Computed values

Compound  Space group  Method  Result
Rb12WO6  R-3  DFT (r2SCAN)  net spin moment 0.00 μ_B/atom
CaY3O2N2  C2/m  DFT (r2SCAN)  E_f -2.58 eV per atom